First-principles data

[r2SCAN meta-GGA] ZnCuAcP2 (P3m1): average volume of actinium atoms by Bader partitioning = 24.1 Å3, average volume of copper atoms by Bader partitioning = 14.8 Å3, average volume of zinc atoms by Bader partitioning = 14.2 Å3, average volume of phosphorus atoms by Bader partitioning = 24.8 Å3
[r2SCAN+U] ThMn3Ba4O12 (R-3m): average volume of barium atoms by Bader partitioning = 22.9 Å3, average volume of manganese atoms by Bader partitioning = 6.6 Å3, average volume of thorium atoms by Bader partitioning = 16.9 Å3, average volume of oxygen atoms by Bader partitioning = 13.2 Å3
[r2SCAN+rVV10] Ga2AgSe4 (I-4): average volume of silver atoms by Bader partitioning = 22.0 Å3, average volume of gallium atoms by Bader partitioning = 14.5 Å3, average volume of selenium atoms by Bader partitioning = 30.8 Å3
[r2SCAN+rVV10] AgLaBaTe3 (P21/m): average volume of silver atoms by Bader partitioning = 22.1 Å3, average volume of barium atoms by Bader partitioning = 28.9 Å3, average volume of lanthanum atoms by Bader partitioning = 23.3 Å3, average volume of tellurium atoms by Bader partitioning = 45.9 Å3